Simulation summary

| Crystal | Space group | Method | Remark | Result |
|---|---|---|---|---|
| TlAgMnSnCl6 | R3, rhombohedral | MS2 | - | electron effective mass 0.92 m_e |
| CaOsFeP2 | I-4m2, tetragonal | vdW-DF2 | doubtful: it relaxed to a cell whose proportions differ from the given one's by over 8% | density of states within about 0.2 eV of the Fermi level 0.528 states/eV per atom |